Computed values

crystal & symmetry & functional & result \\
\hline
MnCu2Al Heusler alloy & Fm-3m & PBEsol+DMFT & largest paramagnetic-state d-shell local moment at long times 3.338 Bohr magnetons; maximum short-time (τ = 0) d-shell moment 3.510 Bohr magnetons \\
MgLaCuZn & F-43m, #216 & r2SCAN & calculated density 5.749 g cm⁻³; mean NN distance 3.015 Å; a 6.962 Å; average distance from the La site to its 8 nearest neighbors 3.015 Å \\